When (111) cleavage through a layer of substitutional Be on Si sites in Si (silicon) in Fd-3m, No. 227 (1.95 Be per nm² or 1 per 4 primitive cells of the plane, neutral cell, cut between atomic planes 2.36 Å apart) is calculated with r2SCAN+rVV10 on r2SCAN geometries (remark: not checked against measurements; may depend on the slab's thickness; less certain, as the guest may lift the face's reconstruction), the change in the relaxed work of separation per Be atom (its segregation energy from the crystal to the new surface, negative if it embrittles) is -1.83 eV, the relative change in the relaxed work of separation (from the pure crystal's) is -17.3 % and the relaxed work of separation (both faces together) is 2.73 J/m².